DFT (r2SCAN) run on IrSi [Pnma], indium at the silicon position (In_Si) finished: QTAIM atomic charge q(In) = 0.82 e, In site moment, m(In) = 0 μB, Ω_rel = 8.4 Å³, shortest indium-iridium distance = 2.63 Å, shortest indium-silicon distance = 2.79 Å
DFT (r2SCAN) run on Mo3Al [Pm-3n], indium at the aluminum position (In_Al) finished: QTAIM atomic charge q(In) = -0.21 e, In site moment, m(In) = 0 μB, Ω_rel = 5.6 Å³, shortest indium-molybdenum distance = 2.82 Å